LDA run on Rb2CaCdF6 (space group #225), substitutional Hg on the Cd site, 1 out of 4 (remark: doubtful: it includes the strain energy of another functional's geometry) finished: substitutional energy = 2.37 eV
r2SCAN run on TaRhAl2 (space group #123), substitutional W on the Ta site, 1 out of 8 finished: substitutional energy = 0.87 eV
r2SCAN+SOC run on AgInHfS4 (space group #74), substitutional Ge on the In site, 1 out of 4 finished: substitutional energy = 1.66 eV
PET-OMat-S (machine-learned potential) run on PtPdCu6 (space group #123), substitutional Ni on the Pd site, 1 out of 4 finished: substitutional energy = 0.57 eV
r2SCAN run on rhombohedral Sb (space group #166), substitutional Co, 1 out of 32 (remark: doubtful) finished: substitutional energy = 1.79 eV
HSE06 run on Ca3VN3 (space group #63), substitutional Pb on the vanadium site, 1 out of 4 finished: substitutional energy = 5.44 eV
LAK run on Pt2B (space group P63/mmc), Li substituting for Pt, 1 in 16 (remark: doubtful: it includes the strain energy of another functional's geometry) finished: substitutional energy = -1.10 eV
HSE06 run on HfCu8In3 (space group #8), substitutional Ag on the In site (next to 12 Cu, 3 Hf and 1 In), 1 out of 9 finished: substitutional energy = 0.00 eV
r2SCAN run on ZnTe (space group P6422), W substituting for Zn, 1 in 12 finished: substitutional energy = 4.08 eV
r2SCAN-L run on Mg3CuAl3Ge2 (space group #157), substitutional Ni on the Ge site, 1 out of 6 (remark: doubtful: it includes the strain energy of another functional's geometry) finished: substitutional energy = -0.42 eV
HSE06 run on HfZrZn4 (space group F-43m), Y substituting for Hf, 1 in 4 finished: substitutional energy = -0.24 eV
HSE06 run on In2GaP2As (space group #8), substitutional Si on the P site (site 2 of 4), 1 out of 12 (remark: doubtful: it includes the strain energy of another functional's geometry) finished: substitutional energy = 2.22 eV
r2SCAN run on BaLaRu2Ge2 (space group #99), substitutional Ni on the Ru site, 1 out of 8 finished: substitutional energy = 0.32 eV
HSE06 run on CaBi2SnO6 (space group #146), substitutional Ga on the Sn site, 1 out of 4 (remark: doubtful: it includes the strain energy of another functional's geometry) finished: substitutional energy = 1.72 eV
vdW-DF2 run on TiPdTe4 (space group #164), substitutional Pb on the Ti site, 1 out of 4 (remark: doubtful: it includes the strain energy of another functional's geometry) finished: substitutional energy = 1.85 eV
SevenNet-0+D3(BJ) (machine-learned potential) run on delafossite AgInO2, substitutional Li on the In site, 1 out of 7 finished: substitutional energy = 1.79 eV
HSE06 run on ScRhIn5 (space group P4/mmm), Y substituting for Sc, 1 in 4 (remark: doubtful: it includes the strain energy of another functional's geometry) finished: substitutional energy = -0.57 eV
LDA run on LaNiSb (space group P63/mmc), Bi substituting for Sb, 1 in 8 (remark: doubtful: it includes the strain energy of another functional's geometry) finished: substitutional energy = 0.73 eV
PBEsol run on Pd4NiAlP (space group #123), substitutional Cu on the Pd site, 1 out of 16 finished: substitutional energy = 0.82 eV
SevenNet-l3i5 (machine-learned potential) run on BaZrAs2O8 (space group #12), substitutional Y on the Ba site, 1 out of 4 finished: substitutional energy = 0.18 eV
r2SCAN+SOC run on SrLaAuIn (space group F-43m), Ca substituting for La, 1 in 8 finished: substitutional energy = 0.36 eV
r2SCAN+SOC run on Si11C (space group #25), substitutional As on the Si site (site 5 of 7), 1 out of 44 (remark: doubtful: it includes the strain energy of another functional's geometry) finished: substitutional energy = -0.01 eV
r2SCAN run on Zr4GaSi (space group I422), Al substituting for Ga, 1 in 4 finished: substitutional energy = 0.47 eV
PET-MAD-S 1.6 (machine-learned potential) run on TiCoPtAl (space group #119), substitutional Zr on the Ti site, 1 out of 8 finished: substitutional energy = 0.34 eV